Computed values

Within r²SCAN+rVV10 shifted to the HSE06 gap, C8H20NiO4P2S4 (space group P21/c) is found to have a refractive index at long wavelengths of 1.71, an electronic permittivity of 2.92, a refractive index at 589 nm of 1.74, a birefringence at long wavelengths of 0.138, a birefringence at 589 nm of 0.155 and a Abbe number of 36. PuK2RbF6 (space group P2_1/c) was studied in r²SCAN shifted to the HSE06 gap, where its refractive index at long wavelengths equals 1.43, its electronic permittivity equals 2.05, its refractive index at 589 nm equals 1.44, its birefringence at long wavelengths equals 0.012, its birefringence at 589 nm equals 0.013 and its Abbe number equals 69. KAg2AsBr6 (space group R3) was studied in r²SCAN+rVV10 shifted to the HSE06 gap, where its refractive index at long wavelengths equals 2.19, its electronic permittivity equals 4.79, its refractive index at 589 nm equals 2.32, its birefringence at long wavelengths equals 0.008, its birefringence at 589 nm equals 0.016 and its Abbe number equals 11. CoZnPbF6 (space group P-31c) was studied in r²SCAN+U shifted to the HSE06 gap, where its refractive index at long wavelengths equals 1.61, its electronic permittivity equals 2.60, its refractive index at 589 nm equals 1.63, its birefringence at long wavelengths equals 0.001, its birefringence at 589 nm equals 0.000 and its Abbe number equals 45. TlK2AsCl6 (space group R3) was studied in r²SCAN shifted to the HSE06 gap+SOC, where its refractive index at long wavelengths equals 2.00, its electronic permittivity equals 3.99, its refractive index at 589 nm equals 2.14, its birefringence at long wavelengths equals 0.018, its birefringence at 589 nm equals 0.026 and its onset of direct absorption at 1 per μm equals 2.57 eV. BiSm2Cs3Te6 (space group C2/m) was studied in r²SCAN+rVV10 shifted to the HSE06 gap, where its refractive index at long wavelengths equals 2.66, its electronic permittivity equals 7.09, its refractive index at 589 nm equals 3.04, its birefringence at long wavelengths equals 0.175, its birefringence at 589 nm equals 0.324 and its onset of direct absorption at 1 per μm equals 2.81 eV. Within r²SCAN+rVV10 shifted to the HSE06 gap, C20H6F8N6O6 (space group P-1) is found to have a refractive index at long wavelengths of 1.71, an electronic permittivity of 2.92, a refractive index at 589 nm of 1.74, a birefringence at long wavelengths of 0.293, a birefringence at 589 nm of 0.320 and a Abbe number of 29. Within r²SCAN+rVV10 shifted to the HSE06 gap, ZnBa2Sb2 (space group Ibam) is found to have a refractive index at long wavelengths of 3.22, an electronic permittivity of 10.4, a refractive index at 589 nm of 3.83, a birefringence at long wavelengths of 0.242, a birefringence at 589 nm of 0.354 and an onset of direct absorption at 1 per μm of 1.10 eV.